Task: estimate the RPBE//r2SCAN+rVV10 result for the reaction 1/2 H2(g) → H(surface) on initially clean Ir(100) after adsorption of 10.2 H atoms per nm² (surface area of 1.18 nm² per cell) (remark: r2SCAN+rVV10 missed its lab check).
Answer: avg. reaction energy, zero to current coverage -0.52 eV and mean differential reaction energy over the coverage step from 6.8 per nm² to this coverage -0.56 eV

Task: estimate the RPBE//r2SCAN+rVV10 result for the reaction HCl(g) → Cl(surface) + 1/2 H2(g) on initially bare Pt(110), after adsorbing 4.6 Cl per nm² (0.87 nm² cell) (remark: r2SCAN+rVV10 missed its lab check; its electronic state is in doubt; r2SCAN+rVV10's magnetism here may be an artefact).
Answer: avg. reaction energy, zero to current coverage -0.66 eV

Task: estimate the RPBE//r2SCAN+rVV10 result for the reaction HF(g) → HF(surface, split or whole) on fluorinated α-Al2O3(0001), with 15.3 bridging F per nm², after adsorbing 4.4 HF per nm² (1.37 nm² cell) (remark: not checked against measurements; a rebuilt layer, which a real surface needn't reach).
Answer: avg. reaction energy, zero to current coverage -0.35 eV and mean differential reaction energy over the coverage step from 2.9 per nm² to this coverage -0.37 eV

Task: estimate the HSE06//r2SCAN+rVV10 result for the reaction O(surface) + Br2(g) → 2 Br(surface) + 1/2 O2(g) on anatase TiO$_{2}$(101), initially without adsorbates, modified by swapping 0.9 O per square nanometre for 2 Br apiece (surface area of 1.16 nm² per cell) (remark: not checked against measurements).
Answer: avg. reaction energy, zero to current coverage 0.79 eV

Q: What does RPBE//r2SCAN+rVV10 give for the reaction O(surface) + 2 HCl(g) → 2 Cl(surface) + H2O(g) on initially bare bixbyite In2O3(111), after replacing 0.6 O per nm² by 2 Cl each (1.78 nm² cell) (remark: not checked against measurements)?
A: The avg. reaction energy, zero to current coverage is -2.22 eV.

Q: What does r2SCAN+rVV10 give for the reaction HBr(g) → HBr(surface, split or whole) on bare HfO$_{2}$(001) (monoclinic, rearranged, 8.5 HBr adsorbed per nm²) (surface area of 1.05 nm² per cell) (remark: not checked against measurements; a rebuilt layer, which a real surface needn't reach)?
A: The avg. reaction energy, zero to current coverage is -1.46 eV and the mean differential reaction energy over the coverage step from 5.7 per nm² to this coverage is -0.81 eV.

Q: What does rev-vdW-DF2//r2SCAN+rVV10 give for the reaction HF(g) → F(surface) + 1/2 H2(g) on initially bare CoSi2(111), ending in a Si-Co-Si trilayer, after adsorbing 0.9 F per nm² (1.10 nm² cell) (remark: not checked against measurements)?
A: The avg. reaction energy, zero to current coverage is -1.05 eV.

Task: estimate the rev-vdW-DF2//r2SCAN+rVV10 result for the reaction HF(g) → HF(surface, split or whole) on rearranged NH$_{2}$/NH-terminated amorphous Si$_{3}$N$_{4}$ after adsorption of 6.9 HF/nm² (surface area of 1.16 nm² per cell) (remark: not checked against measurements; a rebuilt layer, which a real surface needn't reach; its edge-sharing tetrahedra may be unusually reactive; one patch of a glass that a learned potential made).
Answer: avg. reaction energy, zero to current coverage -1.69 eV and mean differential reaction energy over the coverage step from 5.2 per nm² to this coverage -1.21 eV